First-principles data

transition-state theory on ωB97M-V//r2SCAN+rVV10 gives (cyclopentadienyl)tris(dimethylamido)hafnium adsorbed on a full inhibitor layer of butyl(dimethylamino)dimethylsilane (bound by SiMe2(nBu)(NMe2) + H* → SiC6H15* + C2H7N; 2.1 per nm²) on amorphous SiO2 with 4.1 OH per nm² (1.45 nm² cell, gas at 10 Pa) (remark: not checked against measurements; one patch of a glass that a learned potential made; the slab has a lower form; with estimated vibrations) a log10 of the equilibrium fractional coverage by the intact molecule, ignoring reactions (250 °C) of -7.3.